the reaction SiH2N(C(CH3)(NCH3))(CH3)* → Me-amd* + SiH2* on Ni/Si-terminated NiSi(010) (axes b < a < c), Me-amd: N,N'-dimethylacetamidinate | r2SCAN+rVV10//rev-vdW-DF2 (remark: the same calculation in rev-vdW-DF2 missed its lab check) | activation barrier from the adsorbed reactant: 0.49 eV